Q: What does B2GP-PLYP-D3(BJ)//ωB97X-D3(BJ) give for gaseous RuCl4 (name: ruthenium tetrachloride) (remark: not checked against measurements)?
A: The anion vertical detachment energy is 4.65 eV.